Relaxed structures from a DFT study of C on Hf's site near the interface of amorphous HfO2 on amorphous SiO2

They can include metastable forms and reference structures, such as a clean host or a free molecule. Learned potentials proposed many of the starting structures, and made any amorphous part.

A periodic cell (CHf39O150Si35, charge -2), relaxed in r2SCAN:
225
Lattice="11 0 0 0 11 0 0 0 24.3671" pbc="T T T"
O 7.061 3.304 0.099
O 5.179 9.662 0.068
Si 8.22 2.148 0.228
O 3.154 2.417 0.167
Hf 8.003 7.178 0.157
O 0.878 8.921 0.411
O 5.239 1.337 0.542
O 1.041 3.33 0.549
Hf 4.256 7.599 0.807
O 9.469 2.73 1.093
Hf 10.588 4.682 1.119
O 7.614 0.937 1.188
O 8.703 5.655 1.421
O 6.233 7.752 1.351
Hf 6.921 9.707 1.413
Hf 0.514 10.594 1.413
O 8.794 8.557 1.457
O 2.346 0.335 1.829
Hf 2.417 2.411 2.084
O 3.218 8.84 2.108
O 0.654 5.978 2.208
O 3.485 6.449 2.426
O 9.794 10.876 2.509
O 4.429 3.137 2.58
Hf 5.96 1.883 2.713
O 5.401 10.799 2.726
O 0.548 9.178 2.907
O 0.497 1.817 2.978
O 7.558 3.018 2.964
Hf 9.385 1.828 3.053
Hf 1.829 7.584 3.131
O 2.043 3.987 3.239
O 9.926 4.156 3.221
Hf 7.973 5.027 3.243
Hf 9.528 8.861 3.291
O 7.468 9.406 3.321
Hf 3.422 10.375 3.397
O 6.013 5.393 3.603
Hf 3.965 4.972 3.683
O 2.892 1.326 4.096
Hf 0.423 5.139 4.236
O 10.813 7.228 4.243
O 8.088 0.701 4.262
O 8.252 6.814 4.283
O 2.629 8.79 4.602
O 5.686 1.547 4.662
O 2.185 6.096 4.691
Hf 6.45 10.327 4.794
Hf 1.157 1.954 4.999
O 9.977 2.257 5.112
O 4.451 10.324 5.199
O 6.009 8.324 5.349
O 9.307 9.267 5.299
O 3.907 3.813 5.434
O 7.689 4.492 5.423
O 4.485 6.295 5.51
Hf 6.542 6.358 5.504
O 0.282 0.177 5.611
O 1.234 3.859 5.672
O 10.19 5.358 5.918
Hf 9.116 0.381 5.993
Hf 9.726 7.35 6.001
Hf 4.371 1.947 6.114
Hf 4.051 8.398 6.103
Hf 9.129 3.636 6.482
Hf 2.732 5.135 6.581
O 7.211 10.706 6.614
O 2.37 1.593 6.67
O 7.978 6.845 6.986
O 8.298 1.891 7.095
O 0.333 8.049 7.071
Hf 0.727 10.073 7.182
O 3.147 6.993 7.442
O 2.658 9.648 7.419
O 4.809 0.497 7.537
O 5.732 2.801 7.52
O 9.726 10.407 7.72
O 5.022 8.742 7.89
O 0.002 3.07 7.953
O 3.254 3.743 8.045
O 1.164 5.552 7.965
O 5.731 5.739 8.103
Hf 6.693 1.013 8.183
O 8.811 4.301 8.362
Hf 1.79 2.233 8.519
O 0.824 0.441 8.68
Hf 1.608 7.449 8.707
Hf 7.719 6.012 8.844
Hf 3.961 10.298 8.958
Hf 5.038 3.965 9.15
Hf 10.771 4.655 9.192
O 9.682 6.472 9.33
Hf 4.852 7.336 9.307
O 3.276 1.235 9.514
O 0.343 8.941 9.548
O 8.37 1.122 9.607
O 6.061 10.433 9.575
O 3.131 8.446 9.683
Hf 10.038 10.8 9.693
O 6.894 7.564 9.791
O 3.752 5.771 9.923
O 5.912 2.173 10.019
O 6.863 4.567 10.112
O 1.316 3.543 10.275
O 1.022 6.288 10.444
Hf 7.911 2.873 10.584
O 9.01 9.261 10.635
O 9.766 3.688 10.85
Hf 10.363 7.668 10.883
O 3.94 3.61 10.979
Hf 7.005 9.334 10.951
O 10.752 0.917 11.117
O 5.098 8.306 11.295
O 3.851 10.556 11.268
Hf 4.151 1.653 11.365
Hf 2.545 5.055 11.369
Hf 0.203 2.626 11.867
O 8.985 6.644 11.996
Si 4.149 9.277 12.201
O 7.275 10.854 12.172
O 2.314 1.863 12.31
O 7.786 2.4 12.458
O 0.323 7.957 12.573
O 5.365 1.54 12.91
O 0.973 4.345 12.95
O 3.446 5.889 12.928
O 7.234 8.216 13.02
O 2.904 8.662 13.029
Si 6.926 1.149 13.057
Si 8.387 7.098 13.394
O 5.16 9.729 13.426
Si 1.79 1.411 13.806
O 0.264 1.889 13.75
O 1.942 10.841 13.997
Si 0.032 7.647 14.117
O 9.595 4.144 14.228
Si 6.11 8.657 14.161
O 7.712 5.92 14.275
Si 4.273 6.015 14.29
Si 0.19 4.575 14.386
O 5.305 7.283 14.383
O 9.44 7.882 14.358
Si 2.298 9.339 14.383
O 5.034 4.591 14.531
O 7.343 0.881 14.606
O 0.35 6.158 14.617
O 2.727 2.158 14.874
O 0.976 8.634 14.969
Si 8.389 4.737 15.16
O 6.952 9.365 15.356
O 3.374 6.241 15.639
O 3.388 9.312 15.58
O 7.174 3.796 15.726
O 0.666 3.895 15.774
Si 7.557 10.841 15.804
Si 5.551 3.901 15.91
O 4.87 2.459 16.249
O 9.102 10.912 16.33
Si 3.316 2.001 16.366
O 9.195 5.303 16.445
O 3.014 0.513 16.901
O 0.198 1.474 16.86
O 6.722 0.278 17.117
Si 0.811 2.983 17.093
O 5.014 4.842 17.137
Si 4.101 6.194 17.092
Si 3.294 9.941 17.067
O 5.154 7.404 17.328
O 2.416 2.928 17.352
Si 9.897 0.724 17.501
O 4.662 9.871 17.843
O 7.461 6.519 17.865
Si 8.85 5.76 17.95
O 2.286 9.047 17.96
O 9.023 1.923 18.197
O 2.985 6.418 18.231
Si 6.096 10.357 18.274
O 0.066 3.545 18.43
Si 6.339 7.484 18.433
O 9.978 6.747 18.517
O 6.94 8.989 18.503
O 10.289 10.725 18.715
O 8.649 4.455 18.878
Si 2.534 7.8 18.989
Si 9.605 3.176 19.067
O 5.918 0.183 19.626
O 1.165 7.471 19.692
O 5.859 6.964 19.884
Si 10.605 7.276 19.909
O 3.616 8.217 20.123
Si 9.863 10.307 20.238
O 9.992 8.707 20.343
O 8.314 10.65 20.523
O 9.632 2.825 20.654
Si 6.925 0.388 20.858
O 7.167 1.969 20.967
Si 4.727 7.394 20.979
O 10.357 6.158 21.051
O 10.731 0.154 21.302
O 4.051 6.097 21.629
Si 8.394 2.715 21.699
O 7.835 4.158 22.128
O 5.469 8.327 22.067
O 6.24 10.832 22.196
Si 0.654 0.389 22.625
O 1.367 1.871 22.552
Si 10.594 6.57 22.619
O 0.894 7.531 22.564
O 1.695 10.135 22.582
O 5.188 4.019 22.732
O 2.532 4.237 22.733
Si 3.934 5.071 22.891
O 8.718 1.864 23.063
O 9.309 7.369 23.109
Si 6.011 9.483 23.05
Si 6.675 4.367 23.261
Si 1.664 8.701 23.388
Si 1.979 2.973 23.58
O 10.735 5.311 23.631
O 3.146 8.202 23.646
O 6.752 5.886 23.698
O 7.441 9.119 23.747
C 4.635 1.297 23.92
O 10.908 0.385 24.054
O 4.053 5.792 24.307

A periodic cell (CHf39O150Si35, charge -3, net moment 1 μB), relaxed in r2SCAN:
225
Lattice="11 0 0 0 11 0 0 0 24.3671" pbc="T T T"
O 3.284 2.71 0.034
O 6.976 3.637 -0.001
Si 8.04 2.421 0.18
Hf 7.794 7.333 0.263
O 1.019 3.426 0.483
O 0.813 8.999 0.508
O 7.194 1.271 1.001
Hf 4.09 7.505 0.973
O 9.31 2.894 1.084
Hf 10.581 4.718 1.177
O 6.001 7.878 1.226
O 8.872 8.604 1.484
Hf 0.244 10.65 1.48
O 2.09 0.363 1.624
O 8.562 5.859 1.557
Hf 7.529 10.193 1.632
O 4.327 1.228 1.767
Hf 2.618 2.38 1.895
O 9.274 0.139 1.994
O 0.614 5.993 2.319
O 3.083 8.859 2.331
O 3.325 6.462 2.547
O 4.427 3.469 2.714
Hf 5.832 1.969 2.825
O 5.878 10.783 2.785
O 0.249 1.492 2.945
Hf 3.688 10.678 2.891
O 7.469 3.131 3.003
O 0.237 9.14 2.985
Hf 9.312 1.954 3.075
O 9.856 4.194 3.235
O 1.694 3.621 3.335
Hf 7.92 5.053 3.311
Hf 1.692 7.685 3.39
Hf 9.42 8.314 3.429
O 7.626 9.246 3.483
O 6.02 5.614 3.736
Hf 4.045 5.105 3.808
O 2.848 1.226 3.938
O 8.144 0.681 4.25
Hf 0.442 4.995 4.337
O 10.858 7.047 4.434
O 8.34 6.757 4.462
O 5.572 1.455 4.772
Hf 1.238 1.984 4.814
O 2.2 5.969 4.754
O 4.387 9.959 4.766
Hf 6.426 10.215 4.795
O 9.988 2.354 5.113
O 2.104 8.662 5.135
O 9.555 9.119 5.335
O 0.301 0.23 5.46
O 3.968 3.853 5.455
O 7.63 4.466 5.522
O 6.097 8.275 5.504
O 4.471 6.335 5.624
Hf 6.53 6.34 5.725
O 1.296 3.809 5.815
Hf 9.225 0.308 5.935
O 10.204 5.248 6.082
Hf 4.009 8.396 6.117
Hf 9.796 7.248 6.225
Hf 4.437 2.081 6.309
Hf 9.08 3.569 6.532
O 2.447 1.565 6.574
O 7.311 10.601 6.589
Hf 2.742 5.083 6.664
Hf 0.938 9.833 6.701
O 8.396 1.757 7.097
O 8.034 6.801 7.142
O 0.397 7.909 7.256
O 2.798 9.648 7.39
O 4.893 0.404 7.464
O 5.898 2.749 7.617
O 3.162 6.944 7.55
O 9.904 10.236 7.58
O 5.055 8.665 7.895
O 0.009 2.934 8.037
O 3.383 3.579 8.007
Hf 6.803 0.862 8.147
O 1.243 5.439 8.101
O 5.797 5.672 8.102
O 0.995 0.189 8.38
Hf 1.78 2.023 8.435
O 8.795 4.138 8.486
Hf 1.658 7.361 8.847
Hf 7.765 5.91 8.963
Hf 3.999 10.261 8.951
Hf 5.088 3.894 9.22
Hf 10.821 4.52 9.239
Hf 4.875 7.286 9.315
O 9.736 6.356 9.384
O 3.327 1.176 9.508
Hf 10.26 10.598 9.504
O 8.432 0.982 9.577
O 6.105 10.353 9.559
O 3.184 8.436 9.72
O 0.426 8.844 9.721
O 6.91 7.469 9.85
O 3.776 5.713 9.953
O 5.952 2.082 10.067
O 6.872 4.488 10.19
O 1.399 3.489 10.292
Hf 7.989 2.758 10.499
O 1.067 6.235 10.577
O 9.052 9.178 10.564
O 0.029 0.899 10.774
O 9.83 3.582 10.895
Hf 7.071 9.281 10.93
O 4.005 3.553 11.019
Hf 10.377 7.588 10.95
O 5.143 8.262 11.326
O 3.9 10.513 11.296
Hf 4.238 1.589 11.367
Hf 2.578 4.971 11.415
Hf 0.291 2.496 11.807
O 9.018 6.567 12.09
Si 4.192 9.23 12.222
O 7.3 10.759 12.196
O 2.401 1.81 12.332
O 7.899 2.284 12.387
O 0.293 8.049 12.624
O 5.445 1.508 12.927
O 0.982 4.25 12.946
Si 7.002 1.095 13.035
O 3.465 5.814 12.998
O 7.265 8.171 13.053
O 2.948 8.6 13.058
Si 8.406 7.061 13.466
O 5.176 9.697 13.467
O 0.296 1.743 13.687
Si 1.847 1.351 13.806
O 2.037 10.791 14.034
Si 0.043 7.653 14.149
Si 6.141 8.631 14.182
O 9.607 4.117 14.306
Si 4.302 5.987 14.348
Si 0.205 4.552 14.361
O 7.72 5.898 14.356
O 5.328 7.262 14.421
O 9.453 7.851 14.439
Si 2.351 9.281 14.414
O 0.383 6.138 14.543
O 7.441 0.858 14.588
O 5.086 4.579 14.611
O 2.739 2.14 14.889
O 1.02 8.597 15.017
Si 8.423 4.738 15.243
O 6.999 9.346 15.367
O 3.423 9.259 15.631
O 3.416 6.226 15.709
O 7.219 3.797 15.84
O 0.732 3.919 15.753
Si 7.601 10.829 15.798
Si 5.589 3.896 15.993
O 4.894 2.45 16.291
Si 3.34 1.987 16.375
O 9.129 10.91 16.377
O 9.24 5.371 16.492
O 0.219 1.524 16.798
O 3.022 0.499 16.904
O 6.714 0.286 17.067
Si 0.855 3.013 17.073
Si 3.298 9.927 17.096
O 5.044 4.834 17.221
Si 4.146 6.2 17.162
O 2.453 2.928 17.359
O 5.215 7.4 17.373
Si 9.965 0.752 17.494
O 4.664 9.88 17.883
Si 8.915 5.809 18.01
O 7.527 6.573 17.981
O 2.274 9.053 17.995
O 9.103 1.933 18.241
O 3.043 6.46 18.309
Si 6.105 10.397 18.256
O 0.122 3.578 18.412
Si 6.377 7.53 18.499
O 6.957 9.044 18.524
O 10.058 6.769 18.594
O 10.472 10.774 18.678
O 8.701 4.471 18.88
Si 9.677 3.212 19.083
Si 2.56 7.84 19.057
O 5.957 0.291 19.569
O 1.225 7.46 19.814
O 5.877 7.056 19.961
Si 10.643 7.342 19.995
O 3.659 8.364 20.131
Si 9.971 10.411 20.192
O 10.076 8.815 20.34
O 8.406 10.782 20.321
Si 7.057 0.558 20.706
O 9.727 2.96 20.687
O 7.283 2.138 20.77
Si 4.755 7.569 21.034
O 10.255 6.323 21.179
O 10.762 0.281 21.283
Si 8.408 2.904 21.645
O 3.98 6.357 21.721
O 7.786 4.343 21.98
O 6.48 0.049 22.105
O 5.542 8.553 22.06
O 5.142 4.221 22.549
O 1.397 1.909 22.586
O 2.443 4.375 22.609
O 1.606 10.131 22.587
Si 0.645 0.45 22.659
O 0.837 7.568 22.73
Si 10.426 6.762 22.759
Si 3.85 5.183 22.852
O 8.61 2.087 23.041
Si 6.024 9.789 22.982
Si 6.615 4.6 23.095
O 9.153 7.619 23.203
Si 2.004 3.096 23.532
O 6.697 6.126 23.505
Si 1.605 8.777 23.507
O 3.82 0.248 23.555
O 10.498 5.479 23.749
O 3.136 8.358 23.805
O 10.819 0.413 24.029
O 7.215 9.466 24.023
C 4.551 10.437 23.988
O 3.948 5.792 24.328

A periodic cell (CHf39O150Si35, charge -3, net moment 1 μB), relaxed in r2SCAN:
225
Lattice="11 0 0 0 11 0 0 0 24.3671" pbc="T T T"
O 6.961 3.681 0.003
O 5.497 10.602 0.105
Si 8.027 2.463 0.196
Hf 7.876 7.373 0.17
O 1.054 3.414 0.489
O 0.763 9.019 0.49
C 4.331 10.883 0.78
Hf 4.132 7.555 1.002
O 7.224 1.344 1.083
O 9.313 2.928 1.078
Hf 10.591 4.72 1.183
O 6.063 8.07 1.17
O 4.415 1.151 1.427
O 8.593 5.838 1.485
O 8.848 8.594 1.479
Hf 7.395 10.138 1.538
Hf 0.168 10.645 1.482
O 2.019 0.39 1.636
Hf 2.555 2.369 1.817
O 9.195 0.088 1.975
O 0.608 5.979 2.338
O 3.004 8.785 2.383
O 3.333 6.433 2.528
O 4.353 3.38 2.616
Hf 5.815 1.961 2.8
Hf 3.636 10.588 2.844
O 5.848 10.852 2.822
O 0.174 1.427 2.957
O 7.413 3.116 3.034
O 0.202 9.118 2.986
Hf 9.251 1.903 3.054
O 9.815 4.192 3.234
Hf 7.912 5.055 3.24
O 1.608 3.582 3.264
Hf 1.644 7.637 3.4
Hf 9.366 8.338 3.424
O 7.553 9.251 3.434
O 5.99 5.58 3.66
O 2.904 1.306 3.804
Hf 4.032 5.06 3.755
O 8.141 0.654 4.274
Hf 0.402 4.958 4.341
O 8.292 6.744 4.401
O 10.806 7.024 4.434
O 2.175 5.926 4.726
O 4.373 9.94 4.743
O 5.59 1.486 4.775
Hf 1.259 1.954 4.761
Hf 6.418 10.226 4.792
O 9.976 2.346 5.101
O 2.081 8.626 5.149
O 9.498 9.107 5.337
O 0.318 0.213 5.449
O 3.96 3.836 5.41
O 7.598 4.462 5.49
O 6.089 8.267 5.487
O 4.457 6.315 5.576
Hf 6.519 6.33 5.669
O 1.299 3.768 5.78
Hf 9.235 0.303 5.941
O 10.188 5.229 6.089
Hf 4.005 8.386 6.099
Hf 9.788 7.241 6.223
Hf 4.461 2.091 6.308
O 2.469 1.538 6.523
Hf 9.039 3.561 6.497
Hf 2.747 5.075 6.629
O 7.315 10.59 6.596
Hf 0.949 9.821 6.699
O 8.397 1.748 7.097
O 8.011 6.776 7.105
O 0.387 7.896 7.251
O 2.81 9.646 7.371
O 4.898 0.402 7.452
O 3.168 6.927 7.531
O 5.915 2.751 7.621
O 9.926 10.23 7.578
O 5.053 8.659 7.88
O 0.025 2.909 8.04
O 3.397 3.571 7.971
Hf 6.809 0.847 8.142
O 1.249 5.421 8.066
O 5.777 5.662 8.106
O 1.02 0.178 8.387
Hf 1.8 2.015 8.387
O 8.795 4.124 8.466
Hf 1.663 7.339 8.836
Hf 7.759 5.9 8.938
Hf 4.001 10.261 8.938
Hf 5.088 3.892 9.218
Hf 10.829 4.506 9.215
Hf 4.874 7.282 9.299
O 9.736 6.35 9.35
O 3.34 1.19 9.492
O 6.104 10.344 9.547
Hf 10.274 10.587 9.508
O 8.436 0.967 9.569
O 3.18 8.433 9.698
O 0.43 8.824 9.717
O 6.912 7.464 9.828
O 3.758 5.721 9.959
O 5.952 2.08 10.069
O 6.875 4.484 10.174
O 1.406 3.491 10.295
Hf 7.997 2.754 10.474
O 1.058 6.208 10.548
O 9.059 9.169 10.56
O 0.015 0.88 10.797
O 9.836 3.581 10.876
Hf 10.371 7.562 10.931
Hf 7.076 9.273 10.917
O 4.009 3.563 11.026
O 5.141 8.264 11.31
O 3.897 10.518 11.276
Hf 4.241 1.593 11.36
Hf 2.576 4.973 11.428
Hf 0.293 2.498 11.797
O 8.983 6.561 12.053
Si 4.192 9.237 12.203
O 7.301 10.759 12.174
O 2.402 1.818 12.329
O 7.91 2.287 12.363
O 0.315 7.942 12.61
O 5.455 1.51 12.916
Si 7.013 1.099 13.012
O 0.954 4.253 12.965
O 3.431 5.823 13.043
O 7.259 8.179 13.041
O 2.941 8.617 13.036
Si 8.39 7.053 13.438
O 5.174 9.707 13.448
O 0.295 1.753 13.685
Si 1.845 1.364 13.803
O 2.035 10.804 14.035
Si 0.051 7.612 14.147
Si 6.138 8.646 14.17
O 9.584 4.138 14.345
O 7.687 5.899 14.325
Si 0.19 4.535 14.391
Si 4.283 6.014 14.386
O 5.32 7.283 14.427
O 9.456 7.823 14.406
Si 2.345 9.289 14.396
O 7.474 0.864 14.558
O 5.062 4.604 14.647
O 0.392 6.117 14.617
O 2.737 2.157 14.886
O 1.013 8.598 14.986
Si 8.387 4.769 15.253
O 6.995 9.364 15.352
O 3.425 9.26 15.607
O 0.687 3.868 15.781
O 3.448 6.276 15.779
Si 7.612 10.842 15.775
O 7.202 3.81 15.85
Si 5.578 3.915 16.02
O 4.892 2.466 16.299
Si 3.343 1.998 16.368
O 9.134 10.892 16.371
O 9.138 5.46 16.509
O 3.052 0.505 16.884
O 0.235 1.462 16.854
O 6.723 0.335 17.031
Si 0.849 2.966 17.1
Si 3.331 9.938 17.069
Si 4.189 6.231 17.229
O 5.05 4.842 17.264
O 2.451 2.917 17.366
Si 9.957 0.702 17.521
O 5.291 7.393 17.471
O 4.708 9.877 17.838
O 2.308 9.088 17.984
Si 8.908 5.796 18.068
Si 6.132 10.439 18.222
O 9.103 1.886 18.268
O 7.551 6.581 18.264
O 0.13 3.527 18.446
O 3.096 6.52 18.386
O 7.023 9.112 18.492
O 10.121 6.695 18.606
Si 6.413 7.614 18.624
O 10.394 10.699 18.711
O 8.708 4.416 18.87
Si 9.681 3.166 19.104
Si 2.582 7.915 19.087
O 5.963 0.321 19.54
O 1.221 7.572 19.803
Si 10.661 7.323 19.997
O 5.9 7.329 20.131
O 3.618 8.487 20.198
Si 9.911 10.347 20.236
O 9.971 8.742 20.355
O 8.366 10.771 20.446
Si 7.011 0.585 20.727
O 9.718 2.933 20.713
O 7.263 2.163 20.763
O 10.402 6.269 21.186
Si 4.704 7.75 21.161
O 10.777 0.179 21.299
Si 8.387 2.911 21.654
O 3.972 6.465 21.771
O 7.787 4.363 21.988
O 6.338 0.145 22.109
O 5.338 8.753 22.278
O 1.3 1.982 22.51
O 5.132 4.285 22.538
O 2.447 4.437 22.631
Si 0.64 0.479 22.665
O 0.943 7.644 22.697
O 1.718 10.248 22.681
Si 10.591 6.742 22.75
Si 3.852 5.256 22.867
O 8.564 2.095 23.054
Si 6.609 4.644 23.092
Si 6.11 9.911 23.101
O 9.283 7.543 23.183
Si 1.975 3.114 23.475
O 6.689 6.175 23.491
Si 1.652 8.851 23.545
O 10.689 5.476 23.754
O 7.474 9.424 23.817
O 3.159 8.425 23.908
O 10.806 0.455 24.03
O 3.236 2.58 24.282
O 3.982 5.837 24.355

A periodic cell (CHf39O150Si35, charge -3, net moment 1 μB), relaxed in r2SCAN:
225
Lattice="11 0 0 0 11 0 0 0 24.3671" pbc="T T T"
O 7.073 3.505 0.015
O 4.064 5.651 0.023
O 3.145 2.372 0.131
Si 8.268 2.404 0.166
Hf 7.758 7.301 0.272
O 5.248 1.047 0.511
O 1.078 3.55 0.54
O 0.849 8.917 0.532
C 4.603 10.997 0.718
Hf 4.071 7.423 0.958
O 7.594 1.236 1.077
O 9.481 2.958 1.079
Hf 10.59 4.832 1.19
O 5.986 7.773 1.2
O 8.565 5.777 1.489
O 8.931 8.526 1.492
Hf 0.364 10.547 1.52
Hf 7.716 10.187 1.647
O 2.17 0.326 1.749
Hf 2.457 2.375 2.027
O 9.493 0.048 2.146
O 0.559 6.083 2.414
O 3.145 8.816 2.358
Hf 5.848 1.93 2.461
O 4.371 3.327 2.516
O 3.302 6.397 2.538
O 5.975 10.818 2.689
O 0.412 1.693 2.918
Hf 3.764 10.657 2.891
O 7.494 3.012 2.98
O 0.293 9.086 3.034
Hf 9.386 1.947 3.077
Hf 7.887 4.96 3.238
O 9.878 4.207 3.261
O 1.873 3.8 3.396
Hf 1.756 7.671 3.437
Hf 9.461 8.268 3.477
O 7.682 9.246 3.465
O 5.961 5.469 3.625
Hf 3.938 4.945 3.74
O 2.931 1.317 3.99
O 8.257 0.646 4.263
O 8.311 6.705 4.311
Hf 0.414 5.047 4.407
O 5.654 1.459 4.537
O 10.877 7.07 4.587
Hf 6.504 10.28 4.745
O 2.211 5.984 4.785
O 4.466 10.018 4.774
Hf 1.266 2.012 4.903
O 10.049 2.35 5.106
O 2.169 8.672 5.154
O 7.63 4.438 5.431
O 6.133 8.299 5.411
O 9.52 9.07 5.387
O 0.365 0.213 5.462
O 3.991 3.827 5.471
Hf 6.546 6.367 5.529
O 4.505 6.33 5.601
O 1.301 3.836 5.843
Hf 9.291 0.281 5.958
Hf 4.476 1.95 6.049
O 10.179 5.258 6.141
Hf 4.083 8.417 6.106
Hf 9.832 7.269 6.369
Hf 9.047 3.572 6.49
O 2.487 1.591 6.579
O 7.363 10.584 6.566
Hf 2.789 5.128 6.689
Hf 1.041 9.828 6.731
O 8.429 1.746 7.071
O 7.939 6.728 7.071
O 0.467 7.933 7.322
O 2.928 9.767 7.281
O 4.953 0.411 7.361
O 5.892 2.707 7.478
O 3.178 6.993 7.562
O 9.99 10.235 7.6
O 5.106 8.656 7.884
O 0.034 2.912 8.041
Hf 6.839 0.859 8.102
O 3.342 3.678 8.074
O 1.242 5.459 8.08
O 5.642 5.627 8.272
O 1.103 0.175 8.444
Hf 1.824 2.072 8.444
O 8.782 4.13 8.433
Hf 7.689 5.885 8.934
Hf 4.036 10.34 8.9
Hf 1.72 7.302 8.988
Hf 5.137 3.755 9.087
Hf 10.802 4.542 9.194
O 9.66 6.398 9.253
Hf 4.82 7.327 9.319
O 8.473 0.953 9.544
O 3.432 1.272 9.481
O 6.122 10.364 9.503
Hf 10.32 10.568 9.533
O 3.173 8.621 9.646
O 6.874 7.455 9.848
O 0.436 8.787 9.788
O 6.002 2.04 10.009
O 3.359 6.086 10.05
O 6.903 4.417 10.154
O 1.394 3.466 10.285
Hf 8.027 2.72 10.478
O 9.031 9.177 10.536
O 0.843 6.103 10.579
O 0.019 0.875 10.832
O 9.832 3.601 10.857
O 4.041 3.676 10.923
Hf 10.286 7.528 10.919
Hf 7.053 9.291 10.889
O 5.11 8.33 11.309
O 3.929 10.62 11.323
Hf 4.245 1.683 11.372
Hf 2.511 4.973 11.438
Hf 0.269 2.514 11.798
O 8.916 6.538 12.057
Si 4.181 9.309 12.22
O 7.251 10.752 12.175
O 2.423 1.899 12.342
O 7.974 2.241 12.372
O 0.269 7.933 12.579
O 5.488 1.596 12.901
O 0.926 4.27 12.949
Si 7.021 1.096 13.02
O 3.399 5.797 13.048
O 7.216 8.171 13.05
O 2.925 8.65 13.023
Si 8.347 7.048 13.447
O 5.147 9.724 13.498
O 0.304 1.761 13.682
Si 1.857 1.392 13.803
O 2.066 10.832 14.017
Si 0.017 7.627 14.12
Si 6.103 8.632 14.184
O 9.568 4.129 14.302
Si 0.168 4.556 14.372
O 7.667 5.896 14.358
Si 4.257 5.986 14.38
O 5.278 7.269 14.427
O 9.424 7.83 14.392
Si 2.326 9.308 14.391
O 7.442 0.832 14.574
O 5.047 4.579 14.64
O 0.363 6.136 14.605
O 2.741 2.159 14.905
O 0.97 8.635 14.945
Si 8.379 4.735 15.238
O 6.971 9.331 15.375
O 3.366 9.245 15.639
O 0.693 3.877 15.743
O 7.19 3.777 15.831
O 3.406 6.229 15.765
Si 7.584 10.81 15.794
Si 5.565 3.889 16.012
O 4.875 2.445 16.326
Si 3.322 1.977 16.395
O 9.11 10.867 16.384
O 9.184 5.362 16.493
O 0.198 1.48 16.819
O 3.004 0.484 16.91
O 6.701 0.296 17.058
Si 0.825 2.979 17.064
Si 3.288 9.912 17.109
Si 4.153 6.195 17.207
O 5.052 4.83 17.25
O 2.419 2.908 17.372
O 5.216 7.398 17.432
Si 9.921 0.731 17.503
O 4.665 9.887 17.884
Si 8.895 5.789 18.018
O 7.532 6.59 18.046
O 2.297 9.034 18.043
O 9.038 1.933 18.183
Si 6.105 10.413 18.257
O 0.08 3.565 18.384
O 3.059 6.439 18.368
Si 6.384 7.556 18.549
O 6.969 9.069 18.528
O 10.088 6.702 18.57
O 10.383 10.805 18.745
O 8.662 4.451 18.889
Si 9.638 3.187 19.04
Si 2.565 7.817 19.109
O 5.975 0.295 19.58
O 1.206 7.447 19.825
O 5.906 7.125 20.03
Si 10.624 7.304 19.976
O 3.633 8.313 20.228
O 9.999 8.761 20.271
Si 9.925 10.362 20.252
O 8.376 10.742 20.508
O 9.736 2.872 20.628
Si 7 0.517 20.796
O 7.266 2.092 20.875
Si 4.761 7.543 21.12
O 10.219 6.298 21.169
O 10.804 0.124 21.359
Si 8.47 2.843 21.642
O 4.076 6.249 21.761
O 7.881 4.286 22.02
O 6.298 0.032 22.15
O 5.484 8.524 22.196
O 1.286 1.933 22.62
O 5.225 4.089 22.591
O 0.665 7.787 22.592
Si 0.664 0.419 22.726
O 2.563 4.251 22.687
Si 10.35 6.844 22.719
O 1.773 10.213 22.753
Si 3.955 5.081 22.9
O 8.793 2.05 23.029
Si 6.694 4.497 23.125
O 9.027 7.632 23.133
Si 5.937 9.79 23.094
O 6.736 6.016 23.539
Si 1.607 8.752 23.497
Si 1.998 3.028 23.607
O 10.569 5.632 23.777
O 3.022 8.066 23.762
O 10.846 0.35 24.105
O 7.192 9.505 24.083
O 4.638 10.107 24.07
